When one impact of a neutral 25 eV C atom on clean monoclinic HfO2(-111) surface (incident along the normal, aimed at a point 0.1 Å from the highest Hf atom, on a line that passes 1.69 Å from O at the top and 0.10 Å from Hf 0.9 Å below the top, slab at 0 K) is calculated with PBEsol molecular dynamics (remark: not checked against measurements; one trajectory, not a mean), the kinetic energy of the reflected C is 16.14 eV and the share of its energy that the reflected C keeps is 64.5 %.